{"formula": "cubic CdTe", "case": "substitutional technetium on the cadmium site, net spin 4 μB at charge +1 and 5 μB at charge 0", "xc": "r2SCAN meta-GGA", "remark": "the spin is unsure; this method missed its lab check", "charge-state transition level (0/1+) referenced to the VBM [eV]": 0.18, "donor ionization energy (0/1+) [eV]": 0.99}